Computed values

compound & case & theory & Wiberg bond order from Mn to the ligand's phosphoryl O & smallest WBI between Mn and a coordinated water molecule & largest Mn–O(water) Wiberg bond index \\
\hline
aqueous [Mn(C2H4O7P2)(H2O)4]²⁻ & octahedral, sextet, ligand bound by 2 phosphoryl O, protonated at alcohol O; ligand, in any protonation state: 1-hydroxyethane-1,1-diphosphonate & ωB97M-V/SMD//B3LYP-D4 with no outer waters & 0.21 & 0.13 & 0.14 \\